Within DFT-r2SCAN, the (40-3) monoclinic CoLa2 surface (C2/m, no. 12) (treated as non-magnetic) is found to have a work function of 2.55 eV.
The (021) surface of Zr2Tc (Cmcm) was studied in DFT-r2SCAN, where its work function equals 3.31 eV.